DFT results

Compound	Symmetry	Method	Result
KFe(SeO4)2	C2/m	r2SCAN+U	mean Bader charge (K) 0.91 e; mean Bader charge (Fe) 2.05 e; mean Bader charge (Se) 3.00 e; mean Bader charge (O) -1.12 e
PbPrO2Cl	P21/m	DFT (r2SCAN)	mean Bader charge (Pb) 1.31 e; mean Bader charge (Pr) 2.17 e; mean Bader charge (O) -1.33 e; mean Bader charge (Cl) -0.82 e
CrAl5	P6_322	DFT (r2SCAN)	mean Bader charge (Cr) -0.26 e; mean Bader charge (Al) 0.05 e
ordered Sc3AsSe0.5S1.5	C2/m	DFT (r2SCAN)	mean Bader charge (Sc) 1.64 e; mean Bader charge (As) -1.79 e; mean Bader charge (Se) -1.44 e; mean Bader charge (S) -1.61 e
LiBaRh2As2	P-3m1	DFT (r2SCAN)	mean Bader charge (Li) 0.85 e; mean Bader charge (Ba) 1.24 e; mean Bader charge (Rh) -0.54 e; mean Bader charge (As) -0.51 e
Bi4Cu3V2O14	P-1	DFT (r2SCAN)	mean Bader charge (Bi) 2.00 e; mean Bader charge (Cu) 1.19 e; mean Bader charge (V) 2.23 e; mean Bader charge (O) -1.14 e
Zr3TiIn	Cmcm	DFT (r2SCAN)	mean Bader charge (Zr) 0.33 e; mean Bader charge (Ti) 0.27 e; mean Bader charge (In) -1.28 e
LaIrAl11	C2/m	DFT (r2SCAN)	mean Bader charge (La) 1.28 e; mean Bader charge (Ir) -5.11 e; mean Bader charge (Al) 0.35 e
CuAlSeS	Cc	DFT (r2SCAN)	mean Bader charge (Cu) 0.48 e; mean Bader charge (Al) 2.28 e; mean Bader charge (Se) -1.32 e; mean Bader charge (S) -1.43 e
MgPd2As	Pnma	DFT (r2SCAN)	mean Bader charge (Mg) 1.62 e; mean Bader charge (Pd) -0.64 e; mean Bader charge (As) -0.34 e
PrFeGe2O7	P2_1/c	r2SCAN+U	mean Bader charge (Pr) 2.32 e; mean Bader charge (Fe) 1.95 e; mean Bader charge (Ge) 2.47 e; mean Bader charge (O) -1.32 e
Sc2Mg2C	R-3m	DFT (r2SCAN)	mean Bader charge (Sc) 1.51 e; mean Bader charge (Mg) -0.36 e; mean Bader charge (C) -2.30 e
CaLaMgAl	F-43m	DFT (r2SCAN)	mean Bader charge (Ca) 1.27 e; mean Bader charge (La) 0.88 e; mean Bader charge (Mg) -0.22 e; mean Bader charge (Al) -1.93 e
CoIr3Ga4	I4/mmm	DFT (r2SCAN)	mean Bader charge (Co) 0.04 e; mean Bader charge (Ir) -1.04 e; mean Bader charge (Ga) 0.77 e
BiGa2O2(AsO4)	C2/c	DFT (r2SCAN)	mean Bader charge (Bi) 2.04 e; mean Bader charge (Ga) 1.96 e; mean Bader charge (As) 1.81 e; mean Bader charge (O) -1.29 e
Fe2CoAuN	P4/mmm	DFT (r2SCAN)	mean Bader charge (Fe) 0.90 e; mean Bader charge (Co) 0.61 e; mean Bader charge (Au) -0.93 e; mean Bader charge (N) -1.48 e
Mg3Pd4Ag	R-3m	DFT (r2SCAN)	mean Bader charge (Mg) 1.59 e; mean Bader charge (Pd) -1.15 e; mean Bader charge (Ag) -0.17 e
La2Fe3CoSi4	P-4m2	DFT (r2SCAN)	mean Bader charge (La) 1.50 e; mean Bader charge (Fe) -0.07 e; mean Bader charge (Co) -0.40 e; mean Bader charge (Si) -0.60 e
Mo3MnB3	Cmcm	DFT (r2SCAN)	mean Bader charge (Mo) 0.73 e; mean Bader charge (Mn) 0.33 e; mean Bader charge (B) -0.84 e
ScMgAgAl	F-43m	DFT (r2SCAN)	mean Bader charge (Sc) 1.40 e; mean Bader charge (Mg) 1.55 e; mean Bader charge (Ag) -1.58 e; mean Bader charge (Al) -1.37 e
SrCu4Sb2	P4_2/mnm	DFT (r2SCAN)	mean Bader charge (Sr) 1.35 e; mean Bader charge (Cu) 0.01 e; mean Bader charge (Sb) -0.70 e
RuPdZnAl	F-43m	DFT (r2SCAN)	mean Bader charge (Ru) -1.24 e; mean Bader charge (Pd) -1.11 e; mean Bader charge (Zn) 0.42 e; mean Bader charge (Al) 1.93 e
Ca4GaSi3	Pmm2	DFT (r2SCAN)	mean Bader charge (Ca) 1.35 e; mean Bader charge (Ga) -1.19 e; mean Bader charge (Si) -1.40 e
Ta2Sb2S7	Imm2	r2SCAN+rVV10	mean Bader charge (Ta) 1.94 e; mean Bader charge (Sb) 1.12 e; mean Bader charge (S) -0.87 e